DFT results

Calculations on a defect pair of substitutional cadmium on the indium site and substitutional nitrogen on the phosphorus site in zinc-blende indium monophosphide (-1 charge state, C_3v configuration) with PBEsol at r²SCAN's lattice yield an average N–In bond length (3 bonds of the defect N, 64-site supercell, single k-point) of 2.209 Å.